Simulation summary

| Formula | Case | Functional | Remark | Result |
|---|---|---|---|---|
| gaseous MgCpH | name: (cyclopentadienyl)hydridomagnesium | r2SCAN-D4//ωB97X-D3(BJ) | not checked against measurements | vertical IP 8.92 eV; adiabatic IP 8.46 eV |
| gaseous (CH2SiCl2)2 | name: 1,1,3,3-tetrachloro-1,3-disilacyclobutane | CCSD(T)//ωB97X-D3(BJ) | - | vertical IP 10.43 eV; adiabatic IP 9.80 eV; AEA 0.56 eV |
| gaseous CoHF2 | name: difluorohydridocobalt | r2SCAN-D4//ωB97X-D3(BJ) | not checked against measurements | vertical IP 10.74 eV; AIE (cation rearranges) 8.62 eV; E(neutral) − E(anion) with both at the neutral equilibrium geometry 1.85 eV; AEA 2.49 eV |
| gaseous SnHBr3 | name: tribromohydridotin | r2SCAN-D4//ωB97X-D3(BJ) | not checked against measurements | vertical IP 10.12 eV; adiabatic IP 9.93 eV; E(neutral) − E(anion) with both at the neutral equilibrium geometry 0.88 eV; AEA 2.21 eV; anion vertical detachment energy 3.15 eV |
| gaseous SbH2(NHMe) | name: dihydrido(methylamido)antimony | PBE0-D3(BJ)//ωB97X-D3(BJ) | not checked against measurements | vertical IP 8.74 eV; adiabatic IP 7.91 eV |
| gaseous Rh(CO)(NO) | name: carbonyl(nitrosyl)rhodium | CCSD(T)//ωB97X-D3(BJ) | not checked against measurements; spin-contaminated | vertical IP 8.82 eV |
| gaseous SnMeEt | name: ethyl(methyl)tin | r2SCAN-D4//ωB97X-D3(BJ) | not checked against measurements | vertical IP 7.68 eV; adiabatic IP 7.36 eV; E(neutral) − E(anion) with both at the neutral equilibrium geometry 0.82 eV; AEA 0.93 eV; anion vertical detachment energy 0.95 eV |
| gaseous WF5(NCO) | name: pentafluoro(isocyanato)tungsten | B2GP-PLYP-D3(BJ)//ωB97X-D3(BJ) | not checked against measurements | vertical IP 12.47 eV; adiabatic IP 11.43 eV; E(neutral) − E(anion) with both at the neutral equilibrium geometry 2.77 eV; AEA 3.21 eV; anion vertical detachment energy 3.69 eV |